SevenNet-l3i5 (machine-learned potential) predicts that Bi$_2$Eu$_4$O [#139] has a V/N of 30.0 Å³ per atom.
DFT-HSE06 predicts that PbSnTe2 [R3m] has a V/N of 34.9 Å³ per atom.